Calculated properties

Compound, Functional, Film k at 193 nm, Index of refraction of the film at 193 nm, "Layer thickness d (OD = 3, λ = 193 nm) [nm]"
A15 Ta3Sn, "r2SCAN, with independent particles", 2.30, 1.81, 46